Computed values

According to r2SCAN meta-GGA, the F-for-O substitution in amorphous Ga-Zn oxide with 1 Ga to every 2 Zn (charge +1, as a fluoride ion, with F bonded to Ga at 1.99 Å, Zn at 2.06 Å, Zn at 2.18 Å) (remark: a learned potential made the glass) has a harmonic frequency of the defect's highest localized mode with the host clamped of 396 cm-1 and an AIM charge q(F) of that atom of -0.80 e.
According to B2GP-PLYP-D3(BJ)//ωB97X-D3(BJ), e + NbF2Cl3 → F + NbFCl3+ + 2e (dissociative ionization, gas phase) (remark: not checked against measurements) has a thermochemical reaction threshold ΔE(0 K) of 12.55 eV.
At the r²SCAN on r²SCAN+rVV10 geometries level, polar orthorhombic Pca2₁ HfO2 with Sr on an Hf site paired with a vacant O site at the 180° domain wall on (010) (with the tetragonal pattern kept and the polar layers in register, charge 0, defect at (0, 0, 0) and (0.25, -0.25, 0.25) of the non-polar parent's cell, 3-fold O site, one defect per 53 Å² of wall) (remark: not checked against measurements; the defect partly reverses its neighbours; the defect changes its form as the wall passes; a layer can be half reversed, so the wall's places are only nominal) shows an E_b to the domain wall (positive if attractive) of 0.627 eV.
At the transition-state theory on HSE06-D3(BJ)//r²SCAN+rVV10 level, the etch step (*Ge)(*GeH)(*Si)Si(OH) + H2O(g) → (*GeH)(*Si)Si(OH)2 + *GeH (H2O breaking the Si-Ge back bond) on dimer-reconstructed (100) face of Si0.5Ge0.5 with OH bound to each dimer's silicon atom and H to its germanium partner, alternating sides along the row (at the Si that starts bonded to O at 1.66, Si at 2.36, Ge at 2.39 and Ge at 2.47 Å, whose 2.39 Å bond breaks, 1.22 nm² cell) (remark: r2SCAN+rVV10 missed its lab check on barriers; one random arrangement of the alloy) shows a log10 reaction rate (s⁻¹ per free site, from gas, 1 Torr, 25 °C) of -15.4, a log10 reaction rate (s⁻¹ per free site, from gas, 1 Torr, 250 °C) of -8.3, a log10 reaction rate (s⁻¹ per free site, from gas, 1 Torr, 600 °C) of -4.4, a decadic logarithm of the barrier-crossing rate constant in s⁻¹ from the adsorbed state at 25 °C of -14.5, a decadic logarithm of the barrier-crossing rate constant in s⁻¹ from the adsorbed state at 250 °C of -3.2 and a decadic logarithm of the barrier-crossing rate constant in s⁻¹ from the adsorbed state at 600 °C of 2.8.
At the TASK level, a stack of HfO2/SiO2 on Si0.75Ge0.25(001) strained to Si (interface 4, the lower (001) face of Si0.75Ge0.25 against SiO2) (remark: one small model of the interface; the alloy is an ordered stand-in; the same calculation in HSE06 missed its lab check) shows a valence-band offset between Si0.75Ge0.25 and amorphous SiO2, positive when the Si0.75Ge0.25 VBM is higher of 3.86 eV and a conduction band offset, E_C(a-SiO2) − E_C(Si0.75Ge0.25) of 3.80 eV.
According to transition-state theory on RPBE//r²SCAN+rVV10, the etch step HF(g) → F (on 1 Ir) + H (on 1 O) (HF splitting its H-F bond, starting over Ir and O) on Ir(111), with a quarter layer of O in fcc hollows (2×2) (1.02 nm² cell) (remark: not checked against measurements) has a log10 of the rate per empty site in s⁻¹ for gas-phase reactant at 1 Torr crossing the barrier at 25 °C of -2.3, a log10 of the rate per empty site in s⁻¹ for gas-phase reactant at 1 Torr crossing the barrier at 250 °C of -0.2 and a log10 of the rate per empty site in s⁻¹ for gas-phase reactant at 1 Torr crossing the barrier at 600 °C of 0.9.
According to r2SCAN meta-GGA, an O atom (bonded to 1 In and 2 Ga; 2.88 Å from the defect) at an O vacancy holding one H (charge +1; as H on metal; the missing O was bonded to 1 In and 2 Ga; nearest metals Ga at 1.9 Å, In at 2.5 Å, Ga at 2.9 Å, Ga at 2.9 Å and Ga at 3.3 Å) in a-In–Ga–Zn–O with cation ratio In:Ga:Zn = 1:4:1 (remark: not checked against measurements; a learned potential made the glass; without the cell's charged background, about 0.2 eV higher per unit of positive charge; with the core hole its sign may differ) has an initial-state O 1s core-level shift (CLS) from the mean O binding energy in the defect-free film of 0.08 eV and an initial-state chemical shift of the O 1s XPS binding energy from the same atom's defect-free value of -0.11 eV.
According to GGA-PBEsol, polar orthorhombic (Pca21) HfO2 with Sn on 6.25% of the cation sites ((111) film at +2% biaxial strain, one quasi-random Hf30Sn2O64 cell, single domain, axis 1 the long one and 3 along the polarization as counted from fluorite) (remark: not checked against measurements) has a piezoelectric modulus d33,f of a laterally clamped film along the surface normal of -1.62 pm/V.
At the r²SCAN+rVV10 level, the reaction OH* + OctPO3H2 → C8H18O3P* + H2O (OctPO3H2 = octylphosphonic acid) on model SiOCH: methylated a-SiO2, 2.8 Si-CH3 nm⁻², 1.4 OH nm⁻² (2.90 nm² cell) (remark: this method missed its lab check on barriers; one patch of a glass that a learned potential made; the slab may have a lower form) shows an activation barrier from the adsorbed state of 0.76 eV and a transition-state energy relative to the separated reactants of -0.72 eV.
According to PBEsol on HSE06 geometries, the point defect Zn_Si in Si (charge 0, spin 1, about C3v symmetry, nucleus: Si with 4 Si at 2.34 to 2.36 Å, 3.81 Å from the atom with the most spin, mean of 3 alike) (remark: the ground state is unsure; sensitive to the k-mesh) has an integrated spin magnetization in the atom's Voronoi volume of 0.017 electrons.
According to GGA-PBEsol, As on the Si site at the (011) twin boundary in C54 TiSi2 (one solute atom per 1.13 nm², with a the shortest axis and c the longest) (remark: not checked against measurements) has a segregation energy at the most stable site, relative to a substitutional site in bulk TiSi2 (negative = favorable segregation) of -0.01 eV.
At the optB88-vdW//rev-vdW-DF2 level, H2 adsorbed on Mo(110) precovered with 1.7 (CH3)3CN per nm² (1.75 nm² cell) (remark: the same calculation in rev-vdW-DF2 missed its lab check on clean surfaces) shows an adsorption energy ΔE_ads (exothermic negative) of -0.34 eV.
According to r²SCAN with semicore states, an O atom (bonded to 1 In, 1 Ga and 1 Zn at 1.87 to 2.12 Å) in a-InGaZnO4 (low density, 4.75 g/cc) (defect-free, quenched sample 4) (remark: such values missed their lab check; a learned potential made the glass) has a ¹⁷O C_Q of 4.88 MHz.
At the ωB97X-D3(BJ) level, the reactant complex of the gas-phase abstraction Ir(acac)(cod) + OH → Ir(CH3C(O)CHC(CH2)O)(cod) + H2O (doublet; acac: acetylacetonate, cod: 1,5-cyclooctadiene) shows an entropy change from the isolated reactants at 298 K and 1 bar of -138.2 J/(mol K), an Ir–O distance for the extra bond between the two reactants of 1.97 angstrom, a MBO of the extra Ir–O bond between the two reactants of 0.93, a Hirshfeld group charge Q of the atoms originating from the first reactant of 0.27 e and a fragment spin population of reactant 1 of 0.91.
At the harmonic transition-state theory on optB88-vdW//rev-vdW-DF2 level, the fragmentation of surface-bound SiClN(C(CH3)(NCH(CH3)2))(CH(CH3)2) into the adsorbates N,N'-diisopropylacetamidinate and SiCl on the cobalt/silicon-terminated (110) face of CoSi2 (iPr-amd: N,N'-diisopropylacetamidinate) (remark: the same calculation in rev-vdW-DF2 missed its lab check on barriers; no saddle, as the path falls straight to the products) shows a log10 of the forward rate constant in s⁻¹ at 200 °C of 9.0, a log10 of the forward rate constant in s⁻¹ at 300 °C of 9.7, a log10 of the forward rate constant in s⁻¹ at 400 °C of 10.1 and a log10 k_b (s⁻¹ per site, unit coverages) at 300 °C of 4.5.
At the HSE06 hybrid DFT level, the point defect Cd_Hf in HfO2 (Pca21) (remark: this charge state isn't settled) shows a minimum Cd–O interatomic distance in charge state +2 of 2.16 angstrom, an off-center displacement of Cd (charge state +2) of 0.10 angstrom, a minimum Cd–O interatomic distance in charge state +1 of 2.11 angstrom, an off-center displacement of Cd (charge state +1) of 0.10 angstrom, a minimum Cd–O interatomic distance in charge state 0 of 2.12 angstrom and an off-center displacement of Cd (charge state 0) of 0.08 angstrom.
At the rev-vdW-DF2//r²SCAN+rVV10 level, the reaction C3H7Cl2Si* + H2O → C3H8Cl2Si + OH* at a full inhibitor layer of trichloro(propyl)silane (bound by Si(nPr)Cl3 → SiC3H7Cl2* + Cl*; 2.0 per nm²) on pristine Cu(111) (1.48 nm² cell) (remark: r2SCAN+rVV10 missed its lab check on layers' densities and losses) shows a transition-state energy relative to the separated reactants of 0.93 eV, an energy change of reaction from isolated reactants to adsorbed products of 0.19 eV, an overall energy change of reaction from isolated reactants to isolated products of 0.86 eV and an E_des of the gaseous product of 0.67 eV.
At the a collision-limit estimate on ωB97M-V//PBE0-D3(BJ) level, the gas-phase reaction Cu(tfac) → Cu + tfac (tfac: trifluoroacetylacetonato) (remark: not checked against measurements) shows an upper bound on log10(k∞/s⁻¹) at 200 °C of -20.9, an upper bound on log10(k∞/s⁻¹) at 300 °C of -14.3 and an upper bound on log10(k∞/s⁻¹) at 400 °C of -9.6.
According to PBE0-D3(BJ), the gas-phase reaction AsH2(OEt) → AsH3 + MeCHO has a transition-state imaginary wavenumber (magnitude) of 1088 cm-1, a C···H separation in the TS structure for the bond undergoing scission of 1.278 angstrom, an As···O separation in the TS structure for the bond undergoing scission of 2.138 angstrom and an As-H distance of the forming bond at the TS of 1.747 angstrom.
At the r2SCAN meta-GGA level, the metal with the most spin at an O vacancy (charge +1) in amorphous In-Ga-Zn oxide (In:Ga:Zn = 5:1:3) (remark: not checked against measurements; a learned potential made the glass; this method's Ga and In couplings were 30 to 70% too small in two measured radicals; the isotropic part lacks core polarization; such forms are almost never the stable ones; most sites may ionize in a larger cell; some sites aren't minima in HSE06; some sites ionize in HSE06) shows an isotropic ¹¹⁵In hyperfine coupling (mean over 7 sites where that is In) of 2446 MHz, an isotropic hyperfine coupling constant (hfcc) of indium-115, minimum for the 7 sites in which that atom is indium of 796 MHz, an isotropic part of the ¹¹⁵In hyperfine tensor (highest across 7 sites where the atom concerned is In) of 4007 MHz, a scatter (1σ) of the isotropic ¹¹⁵In hyperfine coupling (over 7 sites where that is In) of 1252 MHz, an isotropic ¹¹⁵In hyperfine coupling (mean over the 4 sites where it's bonded to 4 O) of 2553 MHz and an isotropic ¹¹⁵In hyperfine coupling (mean over the 3 sites where it's bonded to 5 O) of 2303 MHz.
According to RPBE ΔSCF on r²SCAN+rVV10 geometries, a C atom (bonded to 3 H and N; one of 8 alike) of intact adsorbed Hf(NMe2)4 on Ru(0001) slab with H adatoms in threefold fcc sites at full monolayer coverage (coverage 0.99 per nm²) (remark: not checked against measurements; partly dissociated, with a bond stretched by over 18%; a bond of the surface opens) has a ΔBE(C 1s) vs. C bonded to 3 H and N in Hf(NMe2)4(g) after adding Φ of the adsorbate-free surface of -0.64 eV.
According to DD-PBE0, the F-for-O substitution in amorphous In-Ga oxide with 1 In to every 1 Ga (at an O site originally bonded to Ga at 1.82 Å, In at 2.03 Å, Ga at 2.11 Å) (remark: a learned potential made the glass; not checked against measurements; one site in one model; the ion has left its site, so it's more like an interstitial near a neutral vacancy; includes a lasting rearrangement of the glass) has a charge-state transition level (+/-) under the CBM of -0.11 eV.
At the binary-encounter-Bethe (BEB) theory on Hartree-Fock orbitals with an ωB97M-V threshold level, gaseous AlH(vinyl) (name: hydrido(vinyl)aluminium) (remark: not checked against measurements) shows a k_ion (Maxwellian electrons, k_BT = 2 eV) of 7.7e-16 m³/s, a k_ion (Maxwellian electrons, k_BT = 3 eV) of 4.1e-15 m³/s, a k_ion (Maxwellian electrons, k_BT = 5 eV) of 2e-14 m³/s and a k_ion (Maxwellian electrons, k_BT = 10 eV) of 7.9e-14 m³/s.
At the ωB97M-V//ωB97X-D3(BJ) level, the gas-phase reaction SnF(OH)⁻ → Sn(OH)⁻ + F (remark: not checked against measurements) shows a dissociation energy at 0 K of 5.28 eV.